DFT results

At the r²SCAN+rVV10 level, an N atom (in C6H19AlN3; bonded to 2 C and Al) of reacted Al(NMe2)3 (turned into C6H19AlN3 (with H from the slab, on O)) on dimerized Si(100) (2×1) fully covered by OH/H pairs, one per dimer, with the OH groups in line along one side of the row (areal coverage of 0.85 per square nanometer) (remark: the surface is metastable, as it has a lower form; other products may be lower) shows a shortest bond length N-C of 1.44 Å, a longest bond length N-C of 1.45 Å, a bond length N-Al of 1.80 Å and a height above the adsorbate-free surface's top heavy atom of 2.3 Å.